{"formula": "RbKPtC2", "sg": "P-3m1", "xc": "DFT-HSE06", "theoretical bandgap energy [eV]": 1.7}
{"formula": "CaBeO2", "sg": "I-42d", "xc": "DD-r²SCANH", "theoretical bandgap energy [eV]": 8.3}